Simulation summary

| Formula | Symmetry | System | Theory | Result | experiment |
|---|---|---|---|---|---|
| CuIn4 | I4/mmm | +2% uniaxial strain along [001] | GGA-PBE | a-axis lattice constant 3.280 Å; cell length c 22.05 Å; crystal density 7.318 g/cm3; mean nearest-neighbour (NN) spacing 3.036 Å; minimum first-shell distance around In 2.874 Å; largest In–ligand distance in the first coordination shell 3.463 Å | - |
| Ni<sub>2</sub>Al<sub>3</sub> | R-3m | - | GGA-PBEsol | a-axis lattice constant 2.744 Å; cell length c 30.70 Å; crystal density 4.936 g/cm3; mean nearest-neighbour (NN) spacing 2.476 Å; minimum first-shell distance around Al 2.409 Å; largest Al–ligand distance in the first coordination shell 2.827 Å | Ni2Al3 (P-3m1): density 4.9 g/cm³ |
| NbHf<sub>2</sub>Sc | Pmm2 | - | PET-OMAD-S (machine-learned potential) | enthalpy of formation 0.09 eV/atom | - |
| Li2Sc2SiGe3O12 | P1 | - | GGA-PBE | average electron effective mass 0.58 mₑ | - |